Calculated properties

A titanium substitutional on germanium (Ti_{Ge}) in rutile GeO2 (space group P4_2/mnm, #136) (ground-state configuration in each charge state) was studied in DD-r2SCAN (remark: not checked against measurements), where its lowest principal value of the elastic dipole (positive if it expands the crystal) (charge 0) equals 4.9 eV, its middle principal value of the elastic dipole (positive if it expands the crystal) (charge 0) equals 6.5 eV and its highest principal value of the elastic dipole (positive if it expands the crystal) (charge 0) equals 7.7 eV.
Within HSE06 ΔSCF, a Si atom (bonded to 4 O at 1.60 to 1.64 Å; 1.4 Å into the amorphous SiO2 from the interface) in a stack of SiO2 film on the Ge(001) substrate (remark: atoms' shifts narrowly missed their lab check; one small model of the interface; the frozen core made Si's shifts 12% too large in test molecules) is found to have a core-level Si 2p binding-energy shift (relative to the mean line inside the amorphous SiO2) of -0.83 eV.
The reaction MoCl5 → MoCl4* + Cl* at a full inhibitor layer of butylamine (bound by BuNH2 → C4H10N* + ½ H2; 5.9 per nm²), less one molecule per cell, on clean molybdenum (110) surface (1.54 nm² surface unit cell) was studied in rev-vdW-DF2//r2SCAN+rVV10 (remark: not checked against measurements; other bonds change too), where its reaction energy (from the separated reactants to the adsorbed products) equals -4.90 eV.
Tc on Ga's site in β-Ga2O3 (space group C2/m) (on the Ga site with 6 O neighbours at a mean 2.00 Å, net spin 1 μB at charge +3 and 2 μB at charge +2, in a metastable form at charge +3) was studied in r2SCAN (remark: one charge would lose its carrier to a band; the host also self-traps holes; such energies were too low in their lab check), where its vertical photoionization energy (hole release from charge +3) equals 0.52 eV.